First-principles data

When Y₂Ni₂Cu in Immm is calculated with PBEsol, the elastic-constant Debye temperature T_D is 264.2 K.

We ran PET-OMat-S (machine-learned potential) on CoIrGe₂Si₂ in R-3m and found that its K_0 is 143 GPa.

When Hg₂SSe in I-42d is calculated with LDA+U, the calculated energy gap is 0.00 eV.

We ran PBEsol on MgCdZn₂O₄ in Pmm2 and found that its lowest zone-center optical phonon frequency (negative if imaginary) is 71.31 cm⁻¹.

When ZnGeS₂ in P3m1 is calculated with HSE06, the calculated lowest direct bandgap is 2.174 eV.

We ran r2SCAN on Ba₂CrNbSO₅ in I4mm (remark: not the ground state) and found that its volume per atom is 14.8 A^3/atom.

We ran PBEsol on HfMo₅ in P4/mmm and found that its volumetric mass density is 11.34 g/cm3, its average distance from each atom to its closest neighbor is 2.725 Å, its a is 3.160 Å, its unit cell dimension c is 9.657 Å and its ⟨d⟩ from the Hf site to its 12 NNs is 2.945 Å.

We ran mBEEF on CrC in Fm-3m and found that its volume per atom is 8.8 A^3/atom.

When 2H-tantalum disulphide (-1.5% (0001) biaxial strain) is calculated with rSCAN, the DOS within ~0.2 eV of E_F is 0.730 states/eV per atom.

We ran HSE06+D3 on Mg2Al2S2Se3 in P-3m1 (-1.5% uniaxial strain along [1-100]) and found that its volume per atom is 21.8 A^3/atom.

We ran PBEsol on GeSi₃ in R-3 (under uniaxial strain of +1% in the [0001] direction) and found that its volume per atom is 18.7 A^3/atom.

When breithauptite (nickel monoantimonide) is calculated with r2SCAN, the DOS within ~0.2 eV of E_F is 0.462 states/eV per atom and the mean Fermi speed is 7.140 10⁵ m/s.